{"compound": "Bi2ScIn3N6", "space_group": "C2", "system": "in the Y2ScIn3N6 lattice", "method": "GGA-PBEsol", "calculated band gap [eV]": 0.39}